Sm3AlC (space group Pm-3m) was studied in DFT (r2SCAN), where its optical dielectric constant (real part, 633 nm) equals 8.7 and its imaginary part of the dielectric function at 633 nm equals 20.

Y2Cu2B2CN (space group P4mm) was studied in DFT (r2SCAN), where its optical dielectric constant (real part, 633 nm) equals -8.2 and its imaginary part of the dielectric function at 633 nm equals 12.

Within DFT (r2SCAN), Sn₂PtLa₈ (space group C2/m, #12) is found to have an optical dielectric constant (real part, 633 nm) of -4.3 and an imaginary part of the dielectric function at 633 nm of 19.

La2Rh3PdSb4 (space group P-4m2) was studied in DFT (r2SCAN), where its optical dielectric constant (real part, 633 nm) equals 2.5 and its imaginary part of the dielectric function at 633 nm equals 11.